With r²SCAN ΔSCF on r²SCAN+rVV10 geometries, we obtain for a surface Zr atom (bonded to 6 O, and to O of the adsorbate; 1.0 Å below the adsorbate-free surface's top heavy atom; one of 2 alike) beside intact adsorbed acetylacetone (enol) on bare monoclinic ZrO2(-111) (coverage 0.75 per nm²) (remark: its lab check passed, but had no case like this; its calibration, in a metal, may not carry over; at best metastable, as a reacted form is lower; less sure for a transition metal in a compound) a Zr 3d5/2 core-level binding energy (CLBE, from the surface's pre-adsorption vacuum level, aligned to one measured peak) of 186.78 eV.